At the PBEsol level, a Ni₂RhFe(1 0 0) slab (space group I4/mmm, no. 139) (slab thickness = 5.3 Å) shows an electron work function of 4.82 eV.
At the v2-sregTM level, a Ni₂Ti₆N(1 0 0) slab (space group C2/m, no. 12) (slab thickness = 20.1 Å) shows an electron work function of 4.65 eV.